Calculated properties

formula; system; functional; remark; result
wurtzite ZnO with Al on 12.5% of the cation sites and compensating vacancies on 6.25% of the cation sites; stress-free, one quasi-random Zn39Al6O48 cell, uniform polarization reversal through the layered hexagonal structure; r²SCAN+rVV10; "this method missed its lab check; real films switch at far lower fields"; "forward intrinsic coercive field (maximum-slope estimate from the switching path) 14.2 MV/cm; theoretical intrinsic coercivity from the steepest slope of the polarization-reversal path, backward 12.5 MV/cm"
one Al atom on a perfect, vacancy-free 1T-PtSe2 ML sheet (freestanding); -; HSE06+rVV10 on r²SCAN+rVV10 geometries; "the same calculation in r2SCAN+rVV10 missed its lab check; may not be converged; at its deepest site the atom has taken the place of one Pt, which it pushed off"; binding energy at the most stable site, relative to the free atom (positive = bound) 4.07 eV
[CuF4(H2O)2]⁻ dissolved in water; spin-1 octahedral complex; ωB97M-V/SMD//B3LYP-D4 with no outer waters; -; "lowest Cu–F WBI 0.27; maximum Cu–F Wiberg bond index 0.34; WBI(Cu–OH₂) 0.15"
amorphous HfF4; ligand transfer F* + Zn(CH3)2 → CH3* + ZnF(CH3), which hands CH3 to a top Hf atom (originally bonded to 6 F), 1.39 nm² cell; r²SCAN+rVV10; "this method missed its lab check on barriers; one site of one small amorphous model"; "activation energy from the initial state 0.10 eV; TS energy relative to separated reactants -0.52 eV; reverse barrier (from the adsorbed state) 0.19 eV; highest overall barrier between any state and a later state, with the desorption step counted 1.92 eV"
antipolar orthorhombic Pbca ZrO2 with a cerium cation fraction of 12.5%; Zr28Ce4O64 SQS supercell, one configuration, matched to the polar phase's (111) plane at +2% biaxial strain, own lowest-energy orientation; r²SCAN+rVV10; -; "average Bader charge per Ce atom 2.41 e; average Bader charge per Zr atom 2.69 e; average Bader charge per O atom -1.33 e"
Cr_Mo–H_ad defect pair in a free-standing trigonal-prismatic (2H) MoSe2 monolayer; -; DFT-HSE06; "the same atoms are lower as another defect; such sites, shapes and spins missed their lab check"; "h_H above the outer atomic plane (q = -2) 1.18 Å; H Bader charge, charge state -2 -0.11 e"
missing O atom with N added, near the boundary of amorphous HfO2 on amorphous SiO2; 5.5 Å deep in a-HfO2, measured from interface 1; DFT-r2SCAN; "one site in one model; not checked against measurements"; "detachment energy of nitrogen as a free atom, with the charge state staying at +1 3.48 eV; detachment energy of nitrogen as a free atom, with the charge state staying at 0 6.05 eV; dissociation energy for release of a free N atom, EF = E_CBM of a-HfO2 8.88 eV"
fluorine substituting for oxygen in amorphous InGaZnO4 generated with a cooling rate of 3 K/ps; at an O site with original Ga–O bond lengths of 1.89, 1.89 and 1.92 Å, EF at the CBM, referenced to ½F2 and ½O2; HSE06 (relaxed in HSE06); "a learned potential made the glass; not checked against measurements; one site in one model; includes a lasting rearrangement of the glass"; formation energy of the defect in the +1 charge state -1.29 eV
cubic Sc2O3; Ta interstitial (Ta_i); DD-RSH-CAM; "a lower state may be missing; spin-orbit coupling matters here, and is left out; less sure for a partly filled d or f shell; an unsure finite-size correction; the host's gap may be too wide; this method missed its lab check"; "(+5/+4) CTL above the VBM 3.57 eV; (+5/+4) CTL below the CBM 3.71 eV"
CH3OH* → CH3* + OH* on CH2CHCHCH2-precovered Ru(0001) (2.0 CH2CHCHCH2/nm²); slab cell with a surface area of 1.02 nm²; harmonic transition-state theory on optB88-vdW//rev-vdW-DF2; "the same calculation in rev-vdW-DF2 missed its lab check on clean surfaces' barriers; a structure isn't fully relaxed; a lower path, on which other bonds change too, may exist"; "base-10 logarithm of the forward reaction rate constant in s⁻¹ at 200 °C 3.2; base-10 logarithm of the forward reaction rate constant in s⁻¹ at 300 °C 5.3; base-10 logarithm of the forward reaction rate constant in s⁻¹ at 400 °C 6.8; log10(k_rev/s⁻¹) at 300 °C, per site at unit coverages -2.2; log10 of the reactive sticking probability at 300 °C, assuming no blocking by the layer -6.0"
single Au adatom at a close-packed step of fcc Co(100); -; RPBE; the same calculation in r2SCAN+rVV10 missed its lab check on metal adatoms; ΔE_ads at the bottom of the step, from the free atom (negative for exothermic adsorption) -3.040 eV
amorphous indium gallium zinc oxide with an atomic ratio of In:Ga:Zn = 1:2:1; O atom (neighbours Ga at 1.83 Å (which has 4 O), In at 2.10 Å (5 O), In at 2.16 Å (5 O)), undefected host, quenched structure no. 7; HSE06 ΔSCF on r²SCAN geometries; "not checked against measurements; a learned potential made the glass"; O 1s core-level binding energy shift relative to the O average in the defect-free film -0.18 eV
BaTiO3–BaZrO3 perovskite superlattice with (001) orientation; 3 and 1 cation planes in turn, stress-free, space group Pmc21; r²SCAN+rVV10; not checked against measurements; "mean distance between barium and its coordinating neighbours 2.867 Å; shortest Ba–ligand distance 2.769 Å; effective coordination number (ECN) of barium 11.7; maximum atomic displacement of Ba relative to its ideal position 0.15 Å; mean distance between titanium and its coordinating neighbours 1.926 Å; shortest Ti–ligand distance 1.844 Å"
formation of NiCl* and Cl* from NiCl2* on the Al/Ni-terminated NiAl(110) slab at an initial coverage of 22.4 Ni* per nm²; slab cell with a surface area of 0.94 nm²; RPBE//rev-vdW-DF2; "the surface itself rearranges; the layer rearranges into a higher form than its reference, and a lower one may exist; an adsorbed state may be short-lived; the layer rearranges into a lower form than its reference; the saddle has no imaginary mode on a rigid slab; the program warned about an electronic state; the saddle is mainly another motion than the bond's breaking"; Ea,rev (from separately adsorbed products) 1.35 eV
alpha-Al2O3; Cl incorporated on the O sublattice adjacent to Zn incorporated on the Al sublattice (Cl_O–Zn_Al), charge +1, spin 1/2, about C1 symmetry, nucleus: Al with 5 O at 1.78 to 2.03 Å and 1 Cl at 2.25 Å, 2.03 Å from the atom with the most spin; DFT-HSE06; -; "integrated spin magnetization in the atom's Voronoi volume -0.005 electrons; s contribution to the site's PAW-sphere spin magnetisation -0.001 electrons; site-projected net spin of p character (PAW sphere) -0.003 electrons; d-projected spin magnetization within the atom's PAW sphere -0.001 electrons"
Si3N4/Al0.25Ga0.75N structure with polar interfaces; "N atom (bonded to 2 Si at 1.62 to 1.69 Å with an angle of 117°; 2.4 Å from the defect's centre; 3.9 Å into the amorphous Si3N4 from the interface at the N face (000-1) of Al0.25Ga0.75N) at interstitial H (charge -1; 5.4 Å into the amorphous Si3N4 from the interface at the N face (000-1) of Al0.25Ga0.75N) in a stack"; HSE06 ΔSCF; "atoms' shifts narrowly missed their lab check; one small model of the interface; includes a wider rearrangement of the stack"; XPS binding-energy shift of N 1s from the same atom's defect-free value -2.26 eV